Computed values

HSE06 gives ordered Ga₀.₇₅Al₀.₂₅P₀.₅Sb₀.₅(11-20) (P3m1) (8.2 Å slab) (remark: doubtful: it includes the strain energy of another functional's geometry) a surface energy of 0.43 J/m^2.
PBEsol gives a (1 1 0)-oriented surface of yttrium aluminum silicide (YAlSi) (I4₁md) (7.2 Å slab) an E_vac − E_F of 3.97 eV.
HSE06 predicts that a (1 1 0)-oriented surface of Au-Ag-Sn compound Au₄Ag₄Sn (I4/mmm) (18.9 Å slab) (remark: doubtful) has a density of states N(E) averaged over approximately E_F ± 0.2 eV of 0.238 states/eV per atom.
WC gives a neutral At vacancy in Ca2SbAt (R-3m) (28-atom cell) (remark: doubtful: the moment doesn't fit the electron count, so bands are partly filled on this k-mesh) a net spin magnetisation per cell of 0.750 μ_B and a maximum spin magnetic moment on a single atom of 0.008 μ_B.
PBEsol gives a (1 0 0)-oriented surface of lanthanum manganese silicide (LaMnSi) (P4/nmm) (10.0 Å slab) a density of states N(E) averaged over approximately E_F ± 0.2 eV of 0.806 states/eV per atom, a spin polarization near the Fermi level of -18.71 % and a maximum spin magnetic moment on a single atom of 2.019 μ_B.
PBEsol gives a (1 0 0)-oriented surface of Fe-Co-Pt compound FeCoPt₂ (I4/mmm) (3.8 Å slab) a surface energy of 2.49 J/m^2.
LDA predicts that a slab cut parallel to the (001) plane of Ti-Nb-Mo compound Ti₄Nb₂Mo (film thickness ca. 12 Å, Miller–Bravais indices {11-20} in the underlying hexagonal lattice) has a computed bandgap energy of 0.00 eV.
r2SCAN predicts that the neutral Sb self-interstitial in ordered In₀.₇₅Al₀.₂₅P₀.₇₅Sb₀.₂₅ (Pm) (32-atom host supercell, chemical potentials taken from the elemental phases) has a ΔE_f of 3.03 eV.
r2SCAN gives substitutional Ru on the Ir site in strontium iridium cobalt silicide (Sr₂IrCoSi₂) (P-4m2) (1 out of 4) an a of 4.016 angstrom, a unit-cell edge length c of 8.908 angstrom, an average distance from the impurity site to the 4 nearest atoms of 2.307 angstrom and a change in average atomic volume of 0.259 %.
PET-OMAD-S (machine-learned potential) predicts that a neutral S-site vacancy in Ti₇As₂S₂ (Imm2) (33-atom host supercell, chemical potentials taken from the elemental phases) has a ΔE_f of 4.55 eV.
r2SCAN gives a neutral S-site vacancy (site 2 of 5) in ordered MgPb₂S₂.₅Se₀.₅ (Pmm2) (24-atom host supercell, chemical potentials taken from the elemental phases) a ΔE_f of 2.77 eV.
PBEsol+DMFT gives substitutional Mn on the Cr site in LaCr₂Si₂C (P4/mmm) (1 out of 8) a maximum long-time d-shell magnetic moment in the paramagnetic phase of 0.934 μ_B and a maximum instantaneous local moment of a d shell of 2.064 μ_B.
TASK gives a (1 0 0)-oriented surface of strontium ruthenium germanide (SrRu₂Ge₂) (I4/mmm) (8.6 Å slab) an E_vac − E_F of 3.63 eV.
PBEsol predicts that Pt substituting for Pd (site 2 of 4) in HfPd9Zn2 (P4/mmm) (1 in 36) has a density of states N(E) averaged over approximately E_F ± 0.4 eV of 0.802 states/eV per atom.
PBEsol+SOC gives substitutional Re on the Nb site in monoclinic LaNbO₄ (1 out of 4) a net spin magnetisation per cell of 1.915 μ_B, a maximum spin magnetic moment on a single atom of 1.317 μ_B and a largest magnitude of the atomic orbital moment μ_L of 0.117 μ_B.
r2SCAN+D3(BJ) predicts that substitutional Mn on the Te site in hexagonal GaTe (1 out of 16) has a substitution energy E_sub of 2.79 eV.
LDA predicts that the Rb-Na-Tl-Bi compound RbNaTlBi (R3m) has an effective mass of electrons of 0.28 mₑ.
MACE-MPA-0 (machine-learned potential) predicts that the Ca-In-Ga compound Ca₃InGa (Cmcm) has a B_0 of 26 GPa.
SOGGA predicts that the (010) surface of CaBi2O4 (C2/m) (8.8 Å film) has a computed bandgap energy of 2.16 eV.
r2SCAN gives lithium silicide (Li₃Si) (Immm) a computed bandgap energy of 0.00 eV.
r2SCAN gives a (11-20)-oriented surface of tantalum cobalt nickel silicide (TaCo₂NiSi₅) (P3m1) (5.7 Å slab) an E_vac − E_F of 4.78 eV.
HSE06 gives the Al-Ta-W compound AlTa₂W₅ (Pm) a density of states N(E) averaged over approximately E_F ± 0.4 eV of 0.448 states/eV per atom.
PBEsol predicts that substitutional Sn on the P site (site 3 of 4) in Ga₂AlP₂As (P3m1) (1 out of 12) has a substitution energy E_sub of 1.90 eV.
HSE06 predicts that Ge substituting for Bi in NaMnBi (P4/nmm) (1 in 8) (remark: doubtful) has a net spin magnetisation per cell of 0.000 μ_B and a maximum spin magnetic moment on a single atom of 4.287 μ_B.
r2SCAN predicts that the Ca-Ag-Zn compound Ca₃Ag₂Zn (P4/mmm) has an a of 3.688 angstrom and a unit-cell edge length c of 10.96 angstrom.
rev-vdW-DF2 predicts that titanium tin platinum selenide (Ti₂SnPtSe₈) (C2/m) (remark: doubtful: it includes the strain energy of another functional's geometry) has a formation energy from the elements of -0.65 eV per atom.
r2SCAN gives a neutral La-site vacancy in lanthanum hafnium antimonide (La₃HfSb₅) (P6₃/mcm) (36-atom host supercell, chemical potentials taken from the elemental phases) (remark: doubtful) a ΔE_f of 4.46 eV.
HSE06 predicts that a (0 1 0)-oriented surface of palladium boride (Pd₂B) (Pnnm) (7.6 Å slab) has an E_vac − E_F of 4.53 eV.
HSEsol predicts that ordered Mg₀.₂₅Hg₀.₇₅S₀.₂₅Te₀.₇₅ (Cm) has a computed bandgap energy of 0.31 eV.
PBEsol predicts that the Ru-Ni-Ir-Co compound Ru₅Ni₃Ir₃Co (Imm2) has a magnetization M of 0.15 μB per atom.
LDA gives ordered Mg₀.₂₅Cd₀.₂₅Zn₀.₅Se(0 1 0) (Cm) (6.2 Å slab) an E_vac − E_VBM of 5.83 eV.
OFR2 predicts that BaPt4Si4 (I4/m) has a density of states N(E) averaged over approximately E_F ± 0.2 eV of 0.264 states/eV per atom.